Compound, Symmetry, Functional, Calculated E_gap [eV]
SnSi6C3Ge4, "R3m, no. 160", SCAN, 0.00
GaBN2, "P3m1, no. 156", r2SCAN+rVV10, 0.00